Calculated properties

| crystal | space group | case | functional | remark | result |
|---|---|---|---|---|---|
| 2H-silicon carbide | P6₃mc, #186 | sulfur incorporated on the carbon sublattice, 1/18 substitution | DFT-r2SCAN | - | unit cell dimension a 3.105 Å; c 5.094 Å; average distance from the dopant site to its 4 nearest neighbors 2.220 Å; relative variation of the volume per atom 2.962 % |
| Ti₅Ga₂N₃ | R3̄m, #166 | hafnium incorporated on the titanium sublattice (site 1 of 3), doped with 6.67% hafnium | DFT-r2SCAN | - | unit cell dimension a 3.011 Å; c 47.33 Å; average distance from the dopant site to its 6 nearest neighbors 2.184 Å; relative variation of the volume per atom 1.480 % |
| In₄Ga₃Sb₇ | Imm2, #44 | - | DFT-r2SCAN | - | unit cell dimension a 4.514 Å; b-axis length 4.515 Å; c 44.56 Å |
| NiCr2TiO6 | R3 | Nb substituting for Ti, 1 in 4 | DFT-r2SCAN | - | unit cell dimension a 5.011 Å; c 13.72 Å; average distance from the dopant site to its 6 nearest neighbors 2.018 Å; relative variation of the volume per atom 1.296 % |
| RuCu₃Al₄ | P4/mmm, #123 | - | DFT-r2SCAN | - | unit cell dimension a 4.166 Å; c 5.979 Å |
| Sr₄BiP₂ | I4̄2d, #122 | lanthanum incorporated on the strontium sublattice, 1/16 substitution | DFT-PBEsol | - | unit cell dimension a 9.479 Å; c 9.385 Å; average distance from the dopant site to its 8 nearest neighbors 3.288 Å; relative variation of the volume per atom -0.161 % |
| In₅Ga₂P₆As | R3m, #160 | cadmium incorporated on the gallium sublattice (next to 4 P), 1/6 substitution | DFT-r2SCAN | - | unit cell dimension a 4.114 Å; c 70.88 Å; average distance from the dopant site to its 4 nearest neighbors 2.593 Å; relative variation of the volume per atom 0.777 % |
| InGa2AlAs4 | I-42m | Ge substituting for Ga, 1 in 10 | DFT-r2SCAN | - | unit cell dimension a 5.797 Å; c 11.57 Å; average distance from the dopant site to its 4 nearest neighbors 2.525 Å; relative variation of the volume per atom 0.838 % |
| SnSb₂Te₄ | R3̄m, #166 | arsenic incorporated on the tin sublattice, 1/4 substitution | r2SCAN+rVV10 | - | unit cell dimension a 4.336 Å; c 41.45 Å; average distance from the dopant site to its 6 nearest neighbors 2.992 Å; relative variation of the volume per atom -1.373 % |
| PtAu3 | P-6m2 | - | DFT-r2SCAN | - | unit cell dimension a 2.834 Å; c 9.739 Å |
| ordered W₀.₅Mo₀.₅S₂ | R3m, #160 | aluminum incorporated on the molybdenum sublattice (site 2 of 2), doped with 25% aluminum | r2SCAN+D3(BJ) | doubtful: the cells may differ in a second way, such as a distortion that only some of them made, so their differences needn't come from the stated change | unit cell dimension a 3.180 Å; c 73.75 Å; average distance from the dopant site to its 6 nearest neighbors 2.364 Å; relative variation of the volume per atom 0.251 % |
| Fe₃Ge | Fm3̄m, #225 | silver incorporated on the germanium sublattice, 1/8 substitution | DFT-r2SCAN | - | unit cell dimension a 5.792 Å; average distance from the dopant site to its 8 nearest neighbors 2.561 Å; relative variation of the volume per atom 2.084 % |
| La₂CuZn₄Al₃ | P4̄m2, #115 | cadmium incorporated on the aluminum sublattice (4-fold site), doped with 16.7% cadmium | DFT-r2SCAN | - | unit cell dimension a 4.360 Å; average distance from the dopant site to its 4 nearest neighbors 2.609 Å; relative variation of the volume per atom 1.599 % |
| Ba₂MgZn₃Si₄ | P4̄m2, #115 | lead incorporated on the silicon sublattice (site 1 of 3), doped with 12.5% lead | DFT-r2SCAN | - | unit cell dimension a 4.529 Å; c 10.83 Å; average distance from the dopant site to its 4 nearest neighbors 2.818 Å; relative variation of the volume per atom 3.976 % |
| MgScPd₄Ga₂ | P4/mmm, #123 | silver incorporated on the palladium sublattice, 1/16 substitution | DFT-r2SCAN | - | unit cell dimension a 4.472 Å; c 6.214 Å; average distance from the dopant site to its 14 nearest neighbors 2.931 Å; relative variation of the volume per atom 0.700 % |
| Ag₉Ga₂Sn | P4/mmm, #123 | palladium incorporated on the silver sublattice (site 2 of 4), 1/18 substitution | DFT-r2SCAN | - | unit cell dimension a 4.153 Å; c 12.14 Å; average distance from the dopant site to its 12 nearest neighbors 2.841 Å; relative variation of the volume per atom -0.936 % |
| ordered Zr₀.₅Ti₀.₅Te₂ | P2/m, #10 | indium incorporated on the zirconium sublattice, 1/4 substitution | r2SCAN+rVV10 | - | unit cell dimension a 6.635 Å; b-axis length 3.912 Å; c 6.803 Å; average distance from the dopant site to its 6 nearest neighbors 2.949 Å; relative variation of the volume per atom 1.220 % |
| Ga2SiO5 | Cmcm | Ni substituting for Ga, 25% Ni | DFT-r2SCAN | - | unit cell dimension a 3.579 Å; b-axis length 9.595 Å; c 9.227 Å; average distance from the dopant site to its 6 nearest neighbors 1.978 Å; relative variation of the volume per atom -1.075 % |
| scandium oxyiodide (ScOI) | - | two-dimensional structure | DFT-HSE06 | - | unit cell dimension a 3.858 Å; b-axis length 7.209 Å; geometric thickness (center to center of the outermost atoms) 6.434 Å |
| HfTaC2 | R-3m | Ti substituting for Ta, 1 in 7 | DFT-r2SCAN | - | unit cell dimension a 3.203 Å; c 15.75 Å; average distance from the dopant site to its 6 nearest neighbors 2.236 Å; relative variation of the volume per atom -0.432 % |
| ordered Mg₀.₅Zn₂.₅Au | C2/m, #12 | - | DFT-r2SCAN | doubtful: the k-mesh, or the interpolation on it, may be too coarse | unit cell dimension a 10.32 Å |
| CaY₃ | P6₃/mmc, #194 | hafnium incorporated on the calcium sublattice, 1/6 substitution | DFT-r2SCAN | - | unit cell dimension a 7.357 Å; c 5.796 Å; average distance from the dopant site to its 12 nearest neighbors 3.513 Å; relative variation of the volume per atom -2.757 % |
| Cu₁₀Sn₅Te₁₃I₂ | P1, #1 | near pair | DFT-r2SCAN | - | unit cell dimension a 9.730 Å; b-axis length 9.796 Å; c 10.69 Å; shortest I···I pair distance d_min 3.808 Å |
| Ti₅B₆ | Cmmm, #65 | tantalum incorporated on the titanium sublattice (site 3 of 3), 1/20 substitution | DFT-r2SCAN | - | unit cell dimension a 3.040 Å; b-axis length 22.24 Å; c 3.265 Å; average distance from the dopant site to its 7 nearest neighbors 2.390 Å; relative variation of the volume per atom 0.283 % |